- (001) Al1 Mn2 Sb1 surface (P2_1), slab thickness = 14.8 Å: revPBE (remark: doubtful: it includes the strain energy of another functional's geometry) surface energy 0.75 J/m2
- LiNbO3 (C2/c), (001) surface, 19.6 Å film: WC (remark: doubtful: it includes the strain energy of another functional's geometry) surface energy 2.48 J/m2
- Co1 Ir1 Ru1 (Imm2): GGA-PBE lattice constant a 2.678 Å, lattice constant b 3.695 Å, lattice constant c 7.894 Å, density 14.98 g/cm³, mean distance to the nearest neighbour 2.606 Å, shortest distance between two atoms 2.600 Å
- ilmenite TiFeO3 (R-3), neutral Fe vacancy, calculated in a cell of 40 atoms: GGA-PBEsol mean outward shift of the defect site's first shell of neighbours 0.115 Å, largest shift of a host atom 0.151 Å
- Ge2 S1 Se1, atomically thin sheet: LDA+SOC electron affinity 3.73 eV
- Cu1 Ir1 Mo6 (P4/mmm), W substitutional on Mo (next to 4 Ir and 8 Mo), with 8.33% tungsten: GGA-PBE density of states within about 0.4 eV of the Fermi level 0.844 states/eV per atom
- Ag1 Cl6 Cs2 Y1 (I4/mmm), S substitutional on Cl, substituted fraction x = 1/18: GGA-PBEsol net spin moment of the cell 1 μB, largest spin moment on one atom 0.377 μB
- S2 Se1 Sn2 Te1 (P3m1), neutral Se antisite on the S site (site 1 of 4), 36 atoms per supercell, pure elements as reference: PBE+D3(BJ) formation energy 0.21 eV
- (11-20) As2 Ga1 In2 P1 surface (P3m1), slab thickness = 6.3 Å: GGA-PBE mean distance to the nearest neighbour 2.529 Å, distance between the film's outermost nuclei 4.932 Å, shortest distance between two atoms 2.384 Å
- Fe1 Se4 Ta1 (Cm), atomically thin sheet, layer count 2: r²SCAN+rVV10 (remark: doubtful) density of states within about 0.2 eV of the Fermi level 0.238 states/eV per atom
- (11-20) In2 N1 P1 surface (R3m), slab thickness = 5.7 Å: GGA-PBEsol electron affinity 4.60 eV
- N3 Ta1 W2 (P-6m2): GGA-PBE volume 10.5 Å³/atom